Simulation summary

[HSE06 with spin–orbit coupling] As for Si in plane 3 (site 1, with 4 Si as neighbours) at a contact of amorphous Ti0.33Si0.67 on Si, sample 3: energy of segregation from the bulk = -0.616 eV, shift in the Schottky barrier for electrons = -0.781 eV
[the mean of r²SCAN and BEEF-vdW] adsorbed oxygen on a single-layer Al skin on Re(0001): Ead of O at 1/4 ML coverage = -4.58 eV, E_ads(O) from 1/4 to 1/2 ML = -4.27 eV, ΔE_ads(O, 1/2 → 1 ML) = -4.75 eV, O–surface stretching frequency at 1/4 ML = 473 cm⁻¹, energy to exchange the top two layers with adsorbed oxygen = 1.1 eV/atom
[kinetic Monte Carlo on PET-MAD (a learned potential)] oxygen left on a one-atom-thick platinum overlayer on the (111) face of iridium by an exposure of 2 L to O2 at 450 K: atomic oxygen coverage Θ = 0.39 ML
[PET-MAD (a learned potential, unrelaxed)] wide model 1 of the a-Ti0.50(Si,Ge)0.50/Si0.5Ge0.5 interface with S_Ge in plane 3 (site 8, first shell of 3 Ge and 1 Si): energy of segregation from the bulk = -0.64 eV
[LDA (Quantum ESPRESSO, on a learned potential's structure)] a Σ3(112) grain boundary in Mo with its roomy atom taken out, in a 2-fold cell: segregation energy per defect = -0.372 eV, grain boundary excess energy = 2.42 J/m^2
[PET-MAD (a learned potential)] O hopping along O-Si⁴⁺-O at a Si(001)/SiO2 interface, model A (around 20: Si-O-Si 144° and 132°) with charge +1: energy after the jump minus energy before = -0.0448 eV, energy barrier for the hop = 0.783 eV
[PET-MAD (a learned potential)] N hopping along O-Si⁴⁺-S(for O) in amorphous SiO2, model A (around 79: Si-O-Si 137° and 138°) at -3.0% strain: energy after the jump minus energy before = -1.99 eV, energy barrier for the hop = 1.14 eV
[kinetic Monte Carlo on the mean of r²SCAN and BEEF-vdW] oxygen on Re(0001), after 1000 L of O2 at 350 K (remark: a saddle wasn't confirmed): atomic oxygen coverage Θ = 0.76 ML